DFT results

GeSi3 (space group Pmm2), neutral Si on the Ge site, Si-rich limit, 32-atom supercell under +1% (100) biaxial strain ({110} of the parent cubic lattice); GGA-PBEsol; energy of formation 0.0 eV
GaAl2Sb3 (space group P3m1), Sn replacing Al (site 1 of 2), sublattice concentration 1/8; GGA-PBE; substitution energy E_sub 0.8 eV
columbium (space group Im-3m); WC (remark: doubtful); average DOS within approximately ±0.4 eV of the Fermi level 1.393 states/eV per atom
SnPtS2Se2 (space group Pm); GLLB-SC; hole effective mass (harmonic mean over directions) 0.330 mₑ
Nb3NiZn (space group I4mm), (110) surface, 4.7 Å film; GGA-PBE; E_surf 1.8 J/m^2
B2 TiRu, (110) face, 8.7 Å thick film; GGA-PBE; WF 4.5 eV
GaAl5As6 (space group Cm), Ge replacing As (site 1 of 6), sublattice concentration 1/18; MS2; computed largest energy gap near the Fermi level 1.627 eV; computed HOMO-LUMO energy gap ΔE_HL 0.000 eV
Ge2SeTe (space group P3m1), neutral Ge vacancy (site 4 of 6), 36-atom cell, from the pure elements; LDA (remark: doubtful: it includes the strain energy of another functional's geometry); energy of formation 0.7 eV
MgCd3Zn2S6 (space group P3m1); r2SCAN0; computed largest energy gap near the Fermi level 3.369 eV; computed HOMO-LUMO energy gap ΔE_HL 3.369 eV
Sn2SiGeO8 (space group Cmmm); GGA-PBEsol; cell length a 6.361 Å; unit cell dimension b 6.488 Å; cell parameter along the c axis 3.007 Å; crystallographic density D_x 6.238 g cm⁻³; mean nearest-neighbour (NN) spacing 1.864 Å; average nearest-neighbor distance around Ge (CN = 6) 1.927 Å
rock-salt chromium(III) nitride (space group Fm-3m), (110) face, 7.2 Å thick film; GGA-PBEsol (remark: not the ground state; doubtful); computed energy gap 0.0 eV
KLiTi4O8 (space group F-43m), neutral missing O atom (4-fold site), 28 atoms per supercell, pure elements as reference; GGA-PBE; energy of formation 5.8 eV
Bi4SSe3Te2 (space group C2/m), sheet, 1 layer; PET-MAD-S 1.6+D3(BJ) (machine-learned potential); ΔH_f -0.4 eV atom⁻¹
copper monoxide (space group P4_2/mmc); GGA-PBE; average DOS within approximately ±0.2 eV of the Fermi level 0.553 states/eV per atom; average Fermi velocity 2.996 10⁵ m/s
RuVO4 (space group Cmmm), (010) face, 6.6 Å thick film; GGA-PBEsol; average DOS within approximately ±0.2 eV of the Fermi level 0.708 states/eV per atom
niobium disilicide, film with its surfaces parallel to the (0001) planes, roughly 9 angstroms thick; optB88-vdW; WF 4.2 eV
pyrite-type PtBi2 (space group Pa-3), (001) surface, 10.1 Å film; RPBE; average DOS within approximately ±0.2 eV of the Fermi level 0.434 states/eV per atom
PtAgCuIn (space group Pmmm), Zn replacing Pt, 12.5% Zn-doped; GGA-PBEsol; average DOS within approximately ±0.4 eV of the Fermi level 0.350 states/eV per atom
Hg2SSe (space group P6_3mc); Stillinger-Weber (force field); arithmetic mean of the Voigt and Reuss shear moduli 21.30 GPa; Young's modulus (Voigt–Reuss–Hill average) 57.09 GPa; elastic stiffness coefficient c11 89.76 GPa; elastic stiffness coefficient c12 46.87 GPa; elastic stiffness coefficient c13 42.13 GPa; elastic stiffness coefficient c33 93.58 GPa
tetragonal zircon BiVO4 (space group I41/amd), (110) surface, 10.5 Å film; GGA-PBE; ionization potential 7.7 eV
YInV2O8 (space group I-4); r2SCAN+rVV10 (remark: doubtful: it includes the strain energy of another functional's geometry); ΔH_f -2.8 eV atom⁻¹
HfSnS2Se2 (space group P2/m), 2D form, 2 monolayers; GGA-PBE; computed energy gap 0.0 eV
MgCd3O4 (space group Amm2); GGA-PBEsol; crystallographic density D_x 5.847 g cm⁻³; mean nearest-neighbour (NN) spacing 2.084 Å; cell length a 3.471 Å; unit cell dimension b 7.017 Å; cell parameter along the c axis 9.924 Å; average nearest-neighbor distance around Cd (CN = 4) 2.190 Å
ZrHfN2 (space group P4/mmm), neutral missing Hf atom, cell size N_atoms = 32; GGA-PBEsol; average outward displacement of the defect's nearest neighbors 0.072 Å; maximum host-atom displacement Δr_max 0.080 Å